First-principles data

rhombohedral AlInPAs (space group #160), -1% (0001) biaxial strain by DSH → calculated band gap 2.10 eV
rhombohedral AlGaN₂ (space group #166), [0001] axis strained uniaxially by +1.5% by B1WC → calculated band gap 3.14 eV